Simulation summary

Calculations on the band of the Si-H stretch of SiH bonded to three Si (one mode per cell) at the reacting site after the step SiH3CH3(g) → SiH2CH3* + H* (at neighbouring atoms of two dimers in one row (bare Si and bare Ge)) on clean (2 × 1) Si(001) surface (2.4 nm² cell) with r²SCAN+rVV10 (remark: not checked against measurements; this method's intensities are noisy on Si and Ge, and weak ones by twofold or more; the product may have lower forms) yield an infrared intensity per cell for polarization perpendicular to the surface of 15 km/mol. With binary-encounter-Bethe (BEB) theory on Hartree-Fock orbitals with an ωB97M-V threshold, we obtain for gaseous TaO2H (name: hydridodioxotantalum) (remark: not checked against measurements; Hartree-Fock's electronic state may differ from DFT's) a Maxwellian electron-impact ionization rate coefficient at Te = 2 eV of 1.1e-16 m³/s, a Maxwellian electron-impact ionization rate coefficient at Te = 3 eV of 1.1e-15 m³/s, a Maxwellian electron-impact ionization rate coefficient at Te = 5 eV of 8.6e-15 m³/s and a Maxwellian electron-impact ionization rate coefficient at Te = 10 eV of 4.8e-14 m³/s.